{"compound": "hexagonal tantalum nitride Ta₅N₆", "space_group": "P6₃/mcm", "system": "carbon interstitial migration, resting state: C_N + kicked-out N", "method": "RPBE on rescaled r2SCAN geometries", "remark": "not checked against measurements; the real crystal is probably full of vacancies, unlike this ideal one", "migration barrier for diffusion within the (001) plane (without zero-point energy) [eV]": 3.00, "migration barrier for diffusion within the (001) plane (with zero-point energy from r2SCAN) [eV]": 2.96}
{"compound": "tetragonal niobium trialuminide", "space_group": "I4/mmm", "system": "nitrogen interstitial migration", "method": "r2SCAN+rVV10 on rescaled r2SCAN geometries", "remark": "not checked against measurements", "migration barrier for diffusion within the (001) plane (without zero-point energy) [eV]": 1.23, "migration barrier for diffusion within the (001) plane (with zero-point energy from r2SCAN) [eV]": 1.22}
{"compound": "tetragonal Ti₂CN", "space_group": "I4₁/amd", "system": "boron interstitial migration", "method": "r2SCAN+rVV10 on rescaled r2SCAN geometries", "remark": "not checked against measurements", "migration barrier for diffusion within the (001) plane (without zero-point energy) [eV]": 1.13, "migration barrier for diffusion within the (001) plane (with zero-point energy from r2SCAN) [eV]": 1.12}
{"compound": "trigonal tantalum heminitride", "space_group": "P3̄1m", "system": "carbon interstitial migration, resting state: C_N + kicked-out N", "method": "r²SCAN", "remark": "not checked against measurements; the lowest interstitial has a host atom off its site, which may take a high barrier to reach; in the undisturbed crystal it would dissolve less, bind to vacancies more strongly and perhaps move faster; reaching this path from the most stable site may cost more", "migration barrier for diffusion within the (001) plane (without zero-point energy) [eV]": 3.20, "migration barrier for diffusion within the (001) plane (with zero-point energy) [eV]": 3.16}
{"compound": "trigonal Ni₂Al₃ intermetallic", "space_group": "P3̄m1", "system": "nitrogen interstitial migration", "method": "PBEsol on rescaled r2SCAN geometries", "remark": "not checked against measurements; the lowest interstitial has a host atom off its site, which may take a high barrier to reach; in the undisturbed crystal it would dissolve less, bind to vacancies more strongly and perhaps move faster; the barrier within one plane is at rougher settings; one hop wasn't confirmed by a DFT saddle, so a barrier may be higher; reaching this path from the most stable site may cost more", "migration barrier for diffusion within the (001) plane (without zero-point energy) [eV]": 0.62, "migration barrier for diffusion within the (001) plane (with zero-point energy from r2SCAN) [eV]": 0.60}